First-principles data

DFT (r2SCAN) gives substitutional Mn on Al sites at the Σ3 (111)[11̄0] STGB in CsCl-structured NiAl (segregant areal density 7.04 nm^-2) a nearest-neighbor Mn-Ni distance (shortest) of 2.63 Å, a nearest-neighbor Mn-Al distance (shortest) of 2.90 Å, a q_Bader(Mn solute) of 0.66 e, a normal expansion relative to the clean grain boundary of 0.03 Å and a moment on the Mn solute atom of 3.79 μ_B.